First-principles data

clean RuAl(110) surface, surface Al atom (bonded to 6 Ru and 4 Al, and to Ta of the adsorbate; level with the adsorbate-free surface's top heavy atom) beside intact adsorbed TaF5, coverage 1.00 per nm² by RPBE ΔSCF on r2SCAN+rVV10 geometries (remark: its lab check passed, but had no case like this) -> Al 2p3/2 CLS relative to the substrate component 0.19 eV
clean NiAl(110) surface, surface Al atom (bonded to 6 Ni and 2 Al, and to O of the adsorbate; 0.2 Å above the adsorbate-free surface's top heavy atom) beside intact adsorbed iPrOH, coverage 1.08 per nm² by PBEsol ΔSCF on r2SCAN+rVV10 geometries (remark: its lab check passed, but had no case like this) -> Al 2p3/2 CLS relative to the substrate component 0.41 eV
clean α-Al₂O₃(0001) slab, surface Al atom (bonded to 3 O, and to Cl of the adsorbate; 0.5 Å above the adsorbate-free surface's top heavy atom) beside reacted SnCl4 (split into Cl3Sn (on Al and O) and Cl (on Al)), coverage 0.73 per nm² by HSE06 ΔSCF on r2SCAN+rVV10 geometries (remark: its lab check passed, but had no case like this; other products may be lower) -> Al 2p3/2 CLS relative to the substrate component -0.75 eV
AlN(0001), with OH on three in four of the top Al atoms and H2O on the rest, surface Al atom (bonded to O and 3 N; 1.8 Å below the surface's top heavy atom; one of 12 alike) by r2SCAN ΔSCF on r2SCAN+rVV10 geometries (remark: its lab check passed, but had no case like this; the slab has an unscreened polarization field; the surface is metastable, as it has a lower form; the slab's own field lowers the top's lines by roughly 0.55 eV against the substrate's) -> Al 2p3/2 CLS relative to the substrate component -0.21 eV, Al 2p3/2 XPS shift due to initial-state effects, measured from the substrate's own peak -0.48 eV